First-principles data

r²SCAN+U gives wolframite-type iron orthoniobate (temperature: 300 K) a lattice thermal conductivity (a) of 8.6 W/(m K), a lattice thermal conductivity (b) of 5.6 W/(m K) and a lattice thermal conductivity (c) of 9.8 W/(m K). r²SCAN gives Ba2SeO5 (I4mm) an electron Frohlich coupling of 3.40, an electron polaron binding of 144 meV, an electron polaron mass of 1.4 m_e, a hole Frohlich coupling of 9.20 and a mean longitudinal polar phonon of 40 meV.